Calculated properties

Si(111) with a full layer of Cl, one on each top Si atom, etch step Cl(g) → Cl (on the site's own Si), with the surface's Si-Si and Si-Si (the named bond) parted, and Si-Cl formed (the first reaction of Cl• near the Si-Si back bond of (*Si)2SiCl2; once the site has reacted with 1 Cl2), in-plane supercell area: 1.15 nm2 / transition-state theory on r2SCAN+rVV10 (remark: this method missed its lab check on barriers; an adsorbed atom starts beneath the surface; another bond may react more easily; includes the strain of a crowded layer; semilocal DFT tends to lower or remove radicals' barriers; without the halogen atom's spin-orbit coupling) / log10 of the rate of crossing the barrier in s⁻¹ (from the gas at 1 Torr, per free site, 600 °C) 4.7
α-cristobalite SiO2(101) with a single-silanol surface concentration of 4.9 × 10¹⁴ cm⁻², reaction O-Mg(C5H5)* + H2 → O-MgH* + CpH (co-reactant's ligand exchange; following O-H* + MgCp2 → O-Mg(C5H5)* + CpH; the grafted Mg is bonded to one O and one OH of the surface), computational cell spanning 1.63 nm^2 / transition-state theory on HSE06-D3(BJ)//r2SCAN+rVV10 with a CCSD(T) cluster correction (remark: r2SCAN+rVV10 missed its lab check on barriers) / log10 of the rate of crossing the barrier in s⁻¹ (from the gas at 1 Torr, per free site, 100 °C) -14.0 / log10 of the rate of crossing the barrier in s⁻¹ (from the gas at 1 Torr, per free site, 200 °C) -10.3 / log10 of the rate of crossing the barrier in s⁻¹ (from the gas at 1 Torr, per free site, 300 °C) -7.8 / log10 of the rate of crossing the barrier in s⁻¹ (from the gas at 1 Torr, per free site, 400 °C) -6.1
bare Ge(100), with buckled dimers (p(2×2)), reaction N2H4 → NHNH2* + H* (dissociative adsorption), 1.28 nm² cell / transition-state theory on r2SCAN+rVV10 (remark: this method missed its lab check on barriers) / log10 of the rate of crossing the barrier in s⁻¹ (from the gas at 1 Torr, per free site, 400 °C) 3.6 / log10 of the rate constant of crossing the barrier in s⁻¹ (from the adsorbed state, 100 °C) -1.7 / log10 of the rate constant of crossing the barrier in s⁻¹ (from the adsorbed state, 200 °C) 1.3 / log10 of the rate constant of crossing the barrier in s⁻¹ (from the adsorbed state, 300 °C) 3.2 / log10 of the rate constant of crossing the barrier in s⁻¹ (from the adsorbed state, 400 °C) 4.5
β-Si3N4(0001) terminated with 6.0 NH2 and 6.0 NH groups per nm², reaction Si-N-H* + WF6 → Si-N-WF5* + HF (next cycle's ligand exchange; following N-H* + SiCl4 → N-SiCl3* + HCl and then N-SiCl3* + NH3 → N-SiCl2(NH2)* + HCl and then N-SiCl2(NH2)* + NH3 → N-SiCl(NH2)2* + HCl and then N-SiCl(NH2)2* + NH3 → N-Si(NH2)3* + HCl; the grafted Si is bonded to one NH of the surface), computational cell spanning 1.50 nm^2 / transition-state theory on HSE06-D3(BJ)//r2SCAN+rVV10 with a ωB97M-V cluster correction (remark: r2SCAN+rVV10 missed its lab check on barriers) / log10 of the rate of crossing the barrier in s⁻¹ (from the gas at 1 Torr, per free site, 200 °C) -1.5 / log10 of the rate of crossing the barrier in s⁻¹ (from the gas at 1 Torr, per free site, 300 °C) -1.3 / log10 of the rate of crossing the barrier in s⁻¹ (from the gas at 1 Torr, per free site, 400 °C) -1.1 / log10 of the rate constant of crossing the barrier in s⁻¹ (from the adsorbed state, 100 °C) -1.9 / log10 of the rate constant of crossing the barrier in s⁻¹ (from the adsorbed state, 200 °C) 1.3 / log10 of the rate constant of crossing the barrier in s⁻¹ (from the adsorbed state, 300 °C) 3.4